DFT results

a-InGaZnO4 obtained at a quenching rate of 270 K ps⁻¹, Zn atom (bonded to 4 O at 1.93 to 2.08 Å), defect-free, quenched sample 4
functional: LAK on r2SCAN geometries
remark: such values missed their lab check; a learned potential made the glass
C_Q (e²qQ/h) of ⁶⁷Zn: -19.0 MHz